First-principles data

Compound  Space group  Theory  Result
cubic intermetallic TaRuRhAl  F-43m, No. 216  DFT-r2SCAN  abs(m_spin) on Ru (SOC) 0.28 μB; abs(m_spin) on Rh (SOC) 0.33 μB; net spin moment μS from a spin-orbit calculation 0.67 μB per formula unit
trigonal Cs2EuF6 (cesium europium fluoride)  P-3m1, No. 164  DFT-HSE06  calculated direct band gap 2.05 eV
SiBr3  C2/m  DFT-HSE06  calculated band gap Eg 5.13 eV
orthorhombic K2PbBr4 (potassium lead bromide)  Cmmm, No. 65  r²SCAN+rVV10 shifted to the HSE06 gap  direct absorption edge (α = 1 μm⁻¹) 4.35 eV; calculated absorption onset relative to the band gap 0.26 eV; direct absorption edge (α = 10 μm⁻¹) 4.99 eV; α_direct at λ = 589 nm 0.00 per μm; maximum theoretical PV efficiency for a 0.5-micrometer-thick absorber (direct absorption only) 0.0 %
ScZrAu6  Pmm2  DFT-r2SCAN  magnitude of CQ(Zr) 2.63 MHz; highest nuclear quadrupole resonance frequency of zirconium 0.725 MHz
tetragonal intermetallic CaIr4Ga6  I-42m, No. 121  DFT-r2SCAN  C_abs/V of a small sphere in water (400–700 nm) 20 μm²/μm³; C_abs/V of a small sphere in water (700–1350 nm) 6.2 μm²/μm³
CaAgHgBr5  C2/c  r²SCAN+rVV10  average volume of silver atoms by Bader partitioning 24.1 Å^3; average volume of calcium atoms by Bader partitioning 13.5 Å^3; average volume of mercury atoms by Bader partitioning 26.6 Å^3; average volume of bromine atoms by Bader partitioning 39.4 Å^3
trigonal LiBaRh2As2 (lithium barium rhodium arsenide)  P-3m1, No. 164  DFT-r2SCAN  first-neighbor distance r(Rh–As) 2.42 Å; first-neighbor distance r(Li–Rh) 2.61 Å; first-neighbor distance r(Ba–As) 3.33 Å
rhombohedral Rb3PaU3Te8 (rubidium protactinium uranium telluride)  R-3m, No. 166  r²SCAN+rVV10  effective density of states at the valence band edge at 300 K 4.3e+19 cm^-3; energy separation to the next valence band of the same spin 0.11 eV; separation of the valence-band edges of the two spin channels 0.23 eV
orthorhombic intermetallic Mg5WRh6  Immm, No. 71  DFT-r2SCAN  C_abs/V of a small sphere in water (400–700 nm) 13 μm²/μm³; C_abs/V of a small sphere in water (700–1350 nm) 5.2 μm²/μm³
Ga2GeTe4  I-42m  r²SCAN+rVV10  Ga 4s partial density of states at the Fermi level per eV per Ga atom 0.022; Ga 4p partial density of states at the Fermi level per eV per Ga atom 0.016; Ge 4s partial density of states at the Fermi level per eV per Ge atom 0.080; Ge 4p partial density of states at the Fermi level per eV per Ge atom 0.018; Te 5s partial density of states at the Fermi level per eV per Te atom 0.003; Te 5p partial density of states at the Fermi level per eV per Te atom 0.11
monoclinic MnNiSi2 (manganese nickel silicide)  Cm, No. 8  DFT-r2SCAN  ωp 0.67 eV; r.m.s. Fermi speed 1.52 ×10⁵ m/s; ρλ 201 ×10⁻¹⁶ Ω m²; lowest free-carrier plasma energy 0.34 eV; maximum Drude plasma frequency 0.84 eV; ρλ along the most favorable axis 135 ×10⁻¹⁶ Ω m²
hexagonal CaMoB4 (calcium molybdenum boride)  P6/mmm, No. 191  DFT-r2SCAN  reflectance at 450 nm 42 %; reflectance at 550 nm 47 %; reflectance at 633 nm 44 %; reflectance at 650 nm 44 %
La4Ir2Au5  P2/m  DFT-r2SCAN  ε2^inter(0.5 eV) 63; ε2^inter(0.75 eV) 36; ε2^inter(1 eV) 30; ε2^inter(1.25 eV) 25; ε2^inter(1.5 eV) 22; ε2^inter(2 eV) 16
trigonal RbPbMgCl6 (rubidium lead magnesium chloride)  P-31c, No. 163  r²SCAN+rVV10  magnitude of CQ(Cl) 19.7 MHz; highest nuclear quadrupole resonance frequency of chlorine 10.7 MHz
Ga3O3(PO4)  R3m  GW (G0W0@r²SCAN)  calculated direct band gap 6.61 eV; quasiparticle residue at the top of the valence band 0.80; renormalisation factor Z at the conduction-band minimum 0.85; calculated Eg (with SOC) 6.51 eV; calculated lowest direct energy gap with spin–orbit effects 6.61 eV